Simulation summary

| crystal | case | theory | remark | bond length O-Si [Å] | bond length O-Zr (to the adsorbate) [Å] |
|---|---|---|---|---|---|
| α-cristobalite SiO2(101) with 4.9 single silanols per nm² | surface O atom (bonded to Si, and to Zr of the adsorbate; 0.3 Å below the adsorbate-free surface's top heavy atom) beside the adsorbed product of the step O-Zr(NMe2)3* + NH3 → O-Zr(NH2)(NMe2)2* + HNMe2 (earlier: Zr(NMe2)4 binds at O-H and loses NMe2 as HNMe2), coverage 0.61 per nm² | r2SCAN+rVV10 | the product may have lower forms | 1.59 | 2.00 |